Computed values

| compound | case | theory | remark | calculated minimum vertical band gap [eV] |
|---|---|---|---|---|
| WMoS4 | sheet | DFT (PBEsol) | doubtful: the gap is so narrow that the bands may be crossed or inverted | 0.045 |